First-principles data

Within PET-OMAD-S (machine-learned potential), NbVIr2 (P4/mmm) is found to have an energy of mixing from NbIr and VIr in the P4/mmm structure of 17.00 meV/atom.